Mg2ZnCd3S2Se4 (space group P1, no. 1) was studied in DFT-PBEsol, where its v_L (polycrystal) equals 4.136 km s⁻¹, its polycrystalline transverse sound velocity equals 1.942 km s⁻¹ and its Debye temperature from elastic constants equals 221.9 K. Within DFT-PBEsol, BaSrInGaAl2 (space group Imm2, no. 44) is found to have a v_L (polycrystal) of 3.770 km s⁻¹, a polycrystalline transverse sound velocity of 2.246 km s⁻¹ and a Debye temperature from elastic constants of 245.7 K. Within DFT-PBEsol, Sr2Y3ScO8 (space group Pmn21, no. 31) is found to have a v_L (polycrystal) of 6.366 km s⁻¹, a polycrystalline transverse sound velocity of 3.606 km s⁻¹ and a Debye temperature from elastic constants of 498.7 K. Within DFT (r2SCAN), BeZnSi2SbP3 (space group P1) is found to have a v_L (polycrystal) of 6.659 km s⁻¹, a polycrystalline transverse sound velocity of 3.996 km s⁻¹ and a Debye temperature from elastic constants of 488.3 K. Within DFT-PBEsol, Mg6La4CuAg (space group Fmm2, no. 42) is found to have a v_L (polycrystal) of 3.754 km s⁻¹, a polycrystalline transverse sound velocity of 2.051 km s⁻¹ and a Debye temperature from elastic constants of 231.6 K. La4Ga4O4Se3S5 (space group Pm, no. 6) was studied in hybrid DFT (HSE06), where its v_L (polycrystal) equals 4.764 km s⁻¹, its polycrystalline transverse sound velocity equals 2.552 km s⁻¹ and its Debye temperature from elastic constants equals 317.0 K. NbNiSn (space group F-43m, no. 216) was studied in MACE-MPA-0 (machine-learned potential), where its v_L (polycrystal) equals 5.702 km s⁻¹, its polycrystalline transverse sound velocity equals 3.057 km s⁻¹ and its Debye temperature from elastic constants equals 388.5 K. MgLa3O (space group Pm-3m) was studied in DFT (r2SCAN), where its v_L (polycrystal) equals 4.308 km s⁻¹, its polycrystalline transverse sound velocity equals 2.493 km s⁻¹ and its Debye temperature from elastic constants equals 275.1 K. MgTiF6 (space group Fm-3m, no. 225) was studied in PET-MAD-S 1.6 (machine-learned potential), where its v_L (polycrystal) equals 7.167 km s⁻¹, its polycrystalline transverse sound velocity equals 4.014 km s⁻¹ and its Debye temperature from elastic constants equals 549.2 K. Within DFT (r2SCAN), Ti3AlN4 (space group Pm-3m, no. 221) is found to have a v_L (polycrystal) of 10.47 km s⁻¹, a polycrystalline transverse sound velocity of 6.305 km s⁻¹ and a Debye temperature from elastic constants of 987.0 K. Zr3Ru6Sn2Ge (space group Immm, no. 71) was studied in DFT-PBEsol, where its v_L (polycrystal) equals 5.902 km s⁻¹, its polycrystalline transverse sound velocity equals 3.224 km s⁻¹ and its Debye temperature from elastic constants equals 425.6 K. Within DFT-PBEsol, InGa3PSbAs2 (space group Pmm2, no. 25) is found to have a v_L (polycrystal) of 4.617 km s⁻¹, a polycrystalline transverse sound velocity of 2.637 km s⁻¹ and a Debye temperature from elastic constants of 299.7 K. Within hybrid DFT (HSE06), Ti2Au2In3Ga (space group Fmmm, no. 69) is found to have a v_L (polycrystal) of 4.096 km s⁻¹, a polycrystalline transverse sound velocity of 2.080 km s⁻¹ and a Debye temperature from elastic constants of 263.0 K. Within PET-OMat-S (machine-learned potential), ScZrRuIr (space group F-43m, no. 216) is found to have a v_L (polycrystal) of 5.113 km s⁻¹, a polycrystalline transverse sound velocity of 2.710 km s⁻¹ and a Debye temperature from elastic constants of 349.2 K. TiTaWGa (space group F-43m, no. 216) was studied in PET-MAD-S 1.6 (machine-learned potential), where its v_L (polycrystal) equals 4.392 km s⁻¹, its polycrystalline transverse sound velocity equals 2.061 km s⁻¹ and its Debye temperature from elastic constants equals 273.3 K. CaPd7 (space group Fm-3m, no. 225) was studied in GFN1-xTB (tight binding), where its v_L (polycrystal) equals 4.241 km s⁻¹, its polycrystalline transverse sound velocity equals 1.876 km s⁻¹ and its Debye temperature from elastic constants equals 252.9 K. Within PET-OMAD-S (machine-learned potential), Ti2C (space group Fd-3m, no. 227) is found to have a v_L (polycrystal) of 7.428 km s⁻¹, a polycrystalline transverse sound velocity of 4.330 km s⁻¹ and a Debye temperature from elastic constants of 607.9 K. MgTiZn2 (space group Fm-3m) was studied in MACE-MPA-0 (machine-learned potential), where its v_L (polycrystal) equals 5.357 km s⁻¹, its polycrystalline transverse sound velocity equals 3.268 km s⁻¹ and its Debye temperature from elastic constants equals 427.9 K. Within PET-OMAD-S (machine-learned potential), ZrCu2In (space group Fm-3m) (at 6 GPa) is found to have a v_L (polycrystal) of 4.949 km s⁻¹, a polycrystalline transverse sound velocity of 2.480 km s⁻¹ and a Debye temperature from elastic constants of 334.0 K. Al3BP4 (space group Cm, no. 8) was studied in DFT-PBEsol, where its v_L (polycrystal) equals 8.240 km s⁻¹, its polycrystalline transverse sound velocity equals 4.684 km s⁻¹ and its Debye temperature from elastic constants equals 591.2 K. Within SevenNet-l3i5 (machine-learned potential), Nb6RuAu (space group Pm-3) is found to have a v_L (polycrystal) of 5.025 km s⁻¹, a polycrystalline transverse sound velocity of 2.090 km s⁻¹ and a Debye temperature from elastic constants of 269.9 K. LiMgPtSn (space group F-43m, no. 216) was studied in PET-OMAD-S (machine-learned potential), where its v_L (polycrystal) equals 4.052 km s⁻¹, its polycrystalline transverse sound velocity equals 2.122 km s⁻¹ and its Debye temperature from elastic constants equals 277.6 K. Y4Ti4SiGe3 (space group I4mm, no. 107) was studied in DFT-PBEsol, where its v_L (polycrystal) equals 5.450 km s⁻¹, its polycrystalline transverse sound velocity equals 3.028 km s⁻¹ and its Debye temperature from elastic constants equals 368.4 K. NiPdO2 (space group I4122, no. 98) was studied in DFT-PBEsol, where its v_L (polycrystal) equals 5.848 km s⁻¹, its polycrystalline transverse sound velocity equals 2.472 km s⁻¹ and its Debye temperature from elastic constants equals 375.1 K. Within MACE-MPA-0 (machine-learned potential), Fe3In (space group Pm-3m, no. 221) is found to have a v_L (polycrystal) of 5.336 km s⁻¹, a polycrystalline transverse sound velocity of 2.827 km s⁻¹ and a Debye temperature from elastic constants of 390.4 K. Sr2ZnIn3 (space group Cm, no. 8) was studied in DFT-PBEsol, where its v_L (polycrystal) equals 3.642 km s⁻¹, its polycrystalline transverse sound velocity equals 2.175 km s⁻¹ and its Debye temperature from elastic constants equals 238.5 K. Within DFT-PBEsol, HgBeZn2S2Se2 (space group P2, no. 3) is found to have a v_L (polycrystal) of 4.398 km s⁻¹, a polycrystalline transverse sound velocity of 2.273 km s⁻¹ and a Debye temperature from elastic constants of 276.1 K. In4AlP5 (space group Imm2) was studied in DFT-PBEsol, where its v_L (polycrystal) equals 5.156 km s⁻¹, its polycrystalline transverse sound velocity equals 2.808 km s⁻¹ and its Debye temperature from elastic constants equals 322.1 K. CuAg7Ge (space group Imm2, no. 44) was studied in DFT-PBEsol, where its v_L (polycrystal) equals 3.912 km s⁻¹, its polycrystalline transverse sound velocity equals 1.676 km s⁻¹ and its Debye temperature from elastic constants equals 223.2 K. Within SevenNet-l3i5 (machine-learned potential), Cu3SbS4 (space group P-43m, no. 215) is found to have a v_L (polycrystal) of 4.434 km s⁻¹, a polycrystalline transverse sound velocity of 1.937 km s⁻¹ and a Debye temperature from elastic constants of 240.4 K. MgIrSb (space group F-43m, no. 216) was studied in PET-OMat-S (machine-learned potential), where its v_L (polycrystal) equals 4.344 km s⁻¹, its polycrystalline transverse sound velocity equals 2.254 km s⁻¹ and its Debye temperature from elastic constants equals 274.7 K. Within DFT-PBEsol, CsRbMg3SiAs4 (space group P2, no. 3) is found to have a v_L (polycrystal) of 3.531 km s⁻¹, a polycrystalline transverse sound velocity of 2.104 km s⁻¹ and a Debye temperature from elastic constants of 231.0 K.